DFT results

| Crystal | Case | Method | Remark | Result |
|---|---|---|---|---|
| hydroxylated α-cristobalite SiO2(101) with 4.9 single silanols per nm² | reaction O-H* + Si(nPr)(OMe)3 → O-Si(nPr)(OMe)2* + MeOH (first ligand exchange), lateral cell area of 1.63 nm² | transition-state theory on HSE06-D3(BJ)//r2SCAN+rVV10 | r2SCAN+rVV10 missed its lab check on barriers; a higher saddle may lie on the way | log10 of the rate constant in s⁻¹ from the adsorbed state at 100 °C -0.5; log10 of the rate constant in s⁻¹ from the adsorbed state at 200 °C 2.1; log10 of the rate constant in s⁻¹ from the adsorbed state at 300 °C 3.9; log10 of the rate constant in s⁻¹ from the adsorbed state at 400 °C 5.1 |
| hydrogen-terminated Si(001)-2×1 surface with SB steps in the rebonded configuration | reaction Si2H6(g) + H* → SiH3* + SiH4(g) (exchange with a surface group; the molecule's Si atom gives one of its own H atoms to the leaving group, and takes the surface's) at a surface Si atom that is rebonded to a step, lateral cell area of 4.73 nm² | transition-state theory on HSE06-D3(BJ)//r2SCAN+rVV10 | not checked against measurements | log10 of the rate constant in s⁻¹ from the adsorbed state at 800 °C 4.2; log10 of the rate constant in s⁻¹ from the adsorbed state at 1000 °C 5.5 |